Calculations on N replacing O, with added H, close to the interface of the a-SiO2/a-InGaZnO4 heterostructure, model no. 2 (in the amorphous SiO2, 1.8 Å away from interface 1) with HISS (remark: one site in one model; not checked against measurements) yield an E_reaction (passivation, H2 reservoir) at EF = E_midgap of amorphous InGaZnO4, negative for exothermic of -2.78 eV.
With r2SCAN, we obtain for a Ga dangling bond (backed by two As and one O) with added H near the interface of Al2O3 on Ga-terminated GaAs(001) (0.5 Å into GaAs from its cation-terminated (001) underside, which forms interface 2 with Al2O3) (remark: one site in one model; a lower structure may be missing; not checked against measurements) a reaction energy ΔE of passivation by atom exchange with H2 molecules, for a Fermi level in the middle of the GaAs band gap (ΔE < 0 if exothermic) of -0.82 eV.
Calculations on N on Si's site with added H near the interface of SiO2 on Si(001) (2.8 Å into the Si from interface 1) with HISS (remark: one site in one model; includes a wider rearrangement of the stack; not checked against measurements) yield a passivation reaction energy referenced to molecular H2 (EF at Si mid-gap, negative = exothermic) of -1.04 eV.
With HISS, we obtain for O-deficient site (V_O) with 2 H added, close to the a-Al2O3/a-InGaZnO4 interface (in the amorphous Al2O3, 1.2 Å away from interface 1) (remark: one site in one model; includes a wider rearrangement of the stack; a lower structure may be missing; the passivant doesn't stay bonded at the defect; an unsure charge correction; not checked against measurements) an E_reaction (passivation, H2 reservoir) at EF = E_midgap of amorphous InGaZnO4, negative for exothermic of -2.98 eV.
Calculations on O-deficient site (V_O) with 2 H added, close to the a-Al2O3/a-InGa3Zn2O8 interface (in the amorphous Al2O3, 5.2 Å away from interface 1) with HISS (remark: one site in one model; a lower structure may be missing; the passivant doesn't stay bonded at the defect; not checked against measurements) yield an E_reaction (passivation, H2 reservoir) at EF = E_midgap of amorphous InGa3Zn2O8, negative for exothermic of -3.43 eV.
Calculations on a regular As-As bond with added 2 H near the interface of Al2O3 on As-terminated In0.5Ga0.5As(001) (1.2 Å into the In0.5Ga0.5As from its upper (001) interface with Al2O3, arsenic-terminated (interface 1)) with HSE06 (remark: one site in one model; includes a wider rearrangement of the stack; not checked against measurements) yield a reaction energy ΔE of passivation by atom exchange with H2 molecules, for a Fermi level in the middle of the In0.5Ga0.5As band gap (ΔE < 0 if exothermic) of 0.02 eV.
With HISS, we obtain for the oxygen vacancy after H addition in the near-interface region of Al2O3 (amorphous) on In2O3(001) (bixbyite) (in the amorphous Al2O3, 5.2 Å away from interface 1) (remark: one site in one model; a nearby site is lower; a lower state of another sort isn't counted; a lower structure may be missing; the passivant doesn't stay bonded at the defect; includes a wider rearrangement of the stack; not checked against measurements) a defect passivation energy for atom exchange with H2 molecules at a mid-gap Fermi level in bixbyite-type In2O3 (negative when exothermic) of -5.04 eV.
With r2SCAN, we obtain for N_O + H near the interface of amorphous HfO2 on amorphous InGaZn4O7 (in the amorphous InGaZn4O7, 0.5 Å away from interface 1) (remark: one site in one model; the passivant doesn't stay bonded at the defect; its depth differs with its charge; not checked against measurements) an E_reaction (passivation, H2 reservoir) at EF = E_midgap of amorphous InGaZn4O7, negative for exothermic of -1.97 eV.
With r2SCAN, we obtain for an O vacancy with added H near the interface of amorphous Al2O3 on amorphous InGaZn4O7 (6.4 Å into the amorphous InGaZn4O7 from interface 1) (remark: one site in one model; a lower structure may be missing; the passivant doesn't stay bonded at the defect; includes a wider rearrangement of the stack; not checked against measurements) an E_reaction (passivation, H2 reservoir) at EF = E_midgap of amorphous InGaZn4O7, negative for exothermic of -1.37 eV.
Calculations on Ti_In + H near the interface of amorphous HfO2 on amorphous In3GaZn2O8 (in the amorphous In3GaZn2O8, 3.1 Å away from interface 1) with r2SCAN (remark: one site in one model; not checked against measurements) yield an E_reaction (passivation, H2 reservoir) at EF = E_midgap of amorphous In3GaZn2O8, negative for exothermic of -1.08 eV.
With HISS, we obtain for Sn on In's site with added H near the interface of amorphous HfO2 on amorphous In2O3 (0.3 Å into the amorphous In2O3 from interface 1) (remark: one site in one model; its depth differs with its charge; not checked against measurements) an E_reaction (passivation, H2 reservoir) at EF = E_midgap of amorphous In2O3, negative for exothermic of -2.31 eV.
With r2SCAN, we obtain for an N dangling bond (backed by two Si) with added H near the interface of SiO2 on Si3N4 (in the amorphous Si3N4, 2.9 Å away from interface 2) (remark: one site in one model; a lower structure may be missing; not checked against measurements) an E_reaction (passivation, H2 reservoir) at EF = E_midgap of amorphous Si3N4, negative for exothermic of -1.43 eV.